Computed values

* In2GaSb3 (C2/m): PET-OMAD-S (machine-learned potential) (remark: without LO-TO splitting) highest zone-center phonon 149 cm⁻¹
* Ru3Ir2NiAl2 (P4/mmm): r2SCAN density of states within about 0.2 eV of the Fermi level 0.681 states/eV per atom
* La2Cu4As2P (C2221): r2SCAN volume 19 Å³ per atom
* ScSi2TaO8 (I-4m2): SevenNet-0+D3(BJ) (machine-learned potential) shear modulus (Hill average) 97.50 GPa, Young's modulus (Hill average) 255.0 GPa, elastic constant C11 399.1 GPa, elastic constant C12 88.79 GPa, elastic constant C13 147.0 GPa, elastic constant C33 439.1 GPa
* Rb2LiCoCl6 (P-3m1), (11-20) slab, film thickness 10.3 Å: HSE06 calculated band gap 3.1 eV
* Ti2TeSe6 (C2/m), sheet, 1 layer: HSE06+D3(BJ) calculated band gap 0.8 eV
* YTi2Fe9 (R-3m), neutral Fe vacancy (12-fold site), 36-atom cell, from the pure elements: r2SCAN (remark: doubtful: a label or description may not fit the structure that was computed) formation energy 1.8 eV
* LiBaInCl6 (P312): r2SCAN formation energy -2.0 eV per atom
* Y2Au4Zn5 (Fmmm), neutral gold on the zinc site (AuZn) (site 3 of 3), relative to the pure elements, supercell of 33 atoms: PET-OMAD-S (machine-learned potential) formation energy 0.1 eV
* VWRu6 (P-6m2), neutral vanadium on the ruthenium site (site 1 of 2), relative to the pure elements, supercell of 24 atoms: AM05 (remark: doubtful: it includes the strain energy of another functional's geometry) formation energy -0.1 eV
* VPd8 (I4/mmm), substitutional zinc impurity at the palladium site (Zn_Pd) (next to 10 Pd and 2 V), site fraction 1/24: HSE06 density of states within about 0.4 eV of the Fermi level 0.545 states/eV per atom
* La4Pd2Ag5 (P2/m), (100) slab, film thickness 22.1 Å: r2SCAN surface energy 0.9 J/m²
* AgTeI (C2/m): PET-OMat-S (machine-learned potential) formation energy -0.2 eV per atom
* ε-InSe (P-6m2), Pb substituting for Se (site 1 of 2), 25% Pb: HSE06 calculated gap between filled and empty levels 0.000 eV
* Au4Ag5In (C2/m), (100) slab, film thickness 7.2 Å: r²SCAN+D3(BJ)-ATM (remark: doubtful) density of states within about 0.2 eV of the Fermi level 0.228 states/eV per atom
* ScPd5S (P4/mmm), neutral sulfur self-interstitial (S_i), supercell size: 28 atoms: OFR2 density of states within about 0.4 eV of the Fermi level 0.436 states/eV per atom
* 6R-tantalum(IV) selenide, substitutional iodine impurity at the selenium site (ISe) (site 3 of 4), site fraction 1/16: rVV10 substitution energy -0.1 eV
* NpSeO5, sheet: PBEsol lattice constant a 4.236 Å, lattice constant b 9.550 Å, height between the outermost atoms 3.236 Å
* K4H3F (I4/mmm): SevenNet-0+D3(BJ) (machine-learned potential) shear modulus (Hill average) 12.60 GPa, Young's modulus (Hill average) 32.55 GPa, elastic constant C11 48.93 GPa, elastic constant C12 14.71 GPa, elastic constant C13 14.64 GPa, elastic constant C33 48.59 GPa
* PtTeSe4 (P-1), sheet, 1 layer: HSE06+D3(BJ) calculated smallest direct gap 1.206 eV
* Co4PdPt5Ni2 (P1): HSE06 (remark: doubtful: it includes the strain energy of another functional's geometry) formation energy -0.3 eV per atom
* Ga3Al2PAs4 (Cm), (010) slab, film thickness 8.0 Å: r²SCAN+D3(BJ)-ATM ionization energy 5.5 eV
* Au5AgSb (P4/mmm), substitutional silicon impurity at the antimony site (SiSb), site fraction 1/4: vdW-DF2 (remark: doubtful) density of states within about 0.4 eV of the Fermi level 0.326 states/eV per atom
* Hf2Ti6C5 (Cm), neutral titanium on the hafnium site (TiHf) (4-fold site), relative to the pure elements, supercell of 26 atoms: optPBE-vdW (remark: doubtful: it includes the strain energy of another functional's geometry) formation energy -0.1 eV